an As dangling bond (backed by one Al, one Ga and one In) with added S near the interface of Al2O3 on As-terminated In0.5Ga0.5As(001) (0.8 Å into the In0.5Ga0.5As from interface 2, the lower As-terminated (001) face of In0.5Ga0.5As against Al2O3) was studied in r2SCAN meta-GGA (remark: one site in one model; a lower structure may be missing; the passivant also bonds to other atoms; a nearby site is lower; a lower state of another sort isn't counted; the same calculation in HSE06 missed its lab check), where its 0/-1 trap level above the In₀.₅Ga₀.₅As valence band edge equals 0.02 eV.